GaAl2NP2 (P3m1), under biaxial strain of +1% in the (0001) plane by r2SCAN (remark: without LO-TO splitting) -> ω_max(Γ) 595 cm^-1